DFT results

r²SCAN+rVV10 run on slab model of the orthorhombic Pca21 ZrO2 (100) surface (free-standing, 6 cation layers), Dy-doped in the second cation plane, 2 Zr replaced and 1 O removed per 1×2 cell of 51 Å², no adsorbates, polar axis c (remark: not checked against measurements; the doped film is only metastable) finished: solution energy (taking up bixbyite Dy2O3 and giving off monoclinic ZrO2) = 0.495 eV per Dy, change on doping in the vacuum-level step (face near the dopants minus far face) = -0.38 eV